DFT results

| crystal | theory | remark | forward barrier from the local minimum just before the transition state [eV] | reverse barrier from the local minimum just after the transition state [eV] |
|---|---|---|---|---|
| the reaction cyclo[C(O)CCCHCHCH]* → CCCHCHCHCO* on Ir(100) | non-spin-polarized r2SCAN+rVV10//rev-vdW-DF2 | the same calculation in rev-vdW-DF2 missed its lab check; these minima needn't be the lowest | 0.777 | 0.375 |
| the reaction cyclo[C(CH3)N(CH3)SiN(CH3)]* → SiN(C(CH3)(NCH3))(CH3)* on NiSi(010) | non-spin-polarized r2SCAN+rVV10//rev-vdW-DF2 | the same calculation in rev-vdW-DF2 missed its lab check; these minima needn't be the lowest | 0.202 | 0.072 |